- alpha-niobium(IV) oxide (I41/a), Li_i: HSE06 (remark: a lower state may be missing; this method missed its lab check) highest stable charge 1 e, lowest stable charge 0.00 e
- zinc-blende ZnS (F-43m), Pb on Zn's site: DD-RSH-CAM (remark: a further charge may be stable) highest stable charge 2 e, lowest stable charge 0.00 e